DFT results

Task: estimate the DFT-r2SCAN result for YLaS$_2$ in P4/mmm.
Answer: permittivity at 633 nm (ε1) -4.6 and permittivity at 633 nm (ε2) 2.4

Q: What does DFT-r2SCAN give for PdZr$_4$N$_2$ in Cmcm?
A: The permittivity at 633 nm (ε1) is 0.23 and the permittivity at 633 nm (ε2) is 17.